Task: estimate the r²SCAN result for NbPV2 (Cmcm, #63) (-1% biaxial strain in the (001) plane).
Answer: longest V bond length in the first coordination shell 2.943 Å and strain component in the direction normal to (001) 0.812 %

Task: estimate the PET-OMat-S (machine-learned potential) result for AgCoRu (Pmm2, #25) (remark: without LO-TO splitting).
Answer: highest optical phonon frequency at Γ 225 cm^-1

Q: What does DFT-LDA give for PuIn2 (Fd-3m)?
A: The enthalpy of formation is -0.19 eV/atom.

Task: estimate the WC result for KAg3CdC6N6 (P312) (remark: doubtful: it includes the strain energy of another functional's geometry).
Answer: enthalpy of formation 0.33 eV/atom

Task: estimate the HSE result for Al4Ca2CuPt (Amm2, #38).
Answer: atomic volume 19.6 Å^3/atom

Task: estimate the B3LYP result for FLi3O4S (P-43m, #215).
Answer: calculated smallest valence-to-conduction band gap at the same k-point 9.521 eV

Task: estimate the HSE12s result for Au3CuRe (C2/c, #15) (-3% biaxial strain in the (100) plane, other dimensions held).
Answer: calculated electronic band gap 0.00 eV

Task: estimate the HSE result for Ba9Ge4O (I4/m) (+1% uniaxial strain along [001]).
Answer: length of lattice vector a 13.47 Å, unit-cell parameter c 5.638 Å, D_calc 5.010 g/cm3, average nearest-neighbor distance ⟨dNN⟩ 3.065 Å, d_min(O–first shell) 2.711 Å and longest O bond length in the first coordination shell 2.819 Å

Task: estimate the GGA-PBEsol result for MnCo2Al3 (P4/mmm).
Answer: atomic volume 11.6 Å^3/atom

Task: estimate the GGA-PBEsol result for In3NbO7 (C222_1, #20).
Answer: D_calc 6.625 g/cm3, average nearest-neighbor distance ⟨dNN⟩ 2.061 Å, length of lattice vector a 7.428 Å, cell length b 10.30 Å, unit-cell parameter c 7.199 Å and d_avg (In site to first-shell neighbours) 2.275 Å

Q: What does r²SCAN give for CsCl-type CoSi (+1% uniaxial strain along [111], other dimensions held)?
A: The magnetic moment per atom is 0.46 Bohr magnetons per atom.

In the lab, unstrained S2W (P63/mmc) shows a smallest direct gap of 2.0 eV (300 K, A exciton transition energy, exciton binding not added).
Task: estimate the r2SCAN+D3(BJ) result for S2W (P-6m2, #187) (+1.5% biaxial strain in the (0001) plane).
Answer: calculated smallest valence-to-conduction band gap at the same k-point 1.713 eV

Q: What does r²SCAN give for CrNiPd2 (I-4m2, #119)?
A: The magnetic moment per atom is 0.17 Bohr magnetons per atom.

Q: What does r²SCAN give for Ge4NiZr (P4/mmm, #123) (-1% biaxial strain in the (001) plane)?
A: The length of lattice vector a is 3.779 Å, the unit-cell parameter c is 7.347 Å, the D_calc is 6.971 g/cm3, the average nearest-neighbor distance ⟨dNN⟩ is 2.513 Å, the d_min(Ge–first shell) is 2.448 Å and the longest Ge bond length in the first coordination shell is 3.114 Å.

Q: What does DFT-LDA give for AgNi2Sc3 (P4/mmm, #123)?
A: The DOS near EF (about ±0.2 eV) is 0.753 states/eV per atom.

Task: estimate the r²SCAN result for Fe5MnPt6 (Immm, #71) (remark: not the ground state).
Answer: atomic volume 14.1 Å^3/atom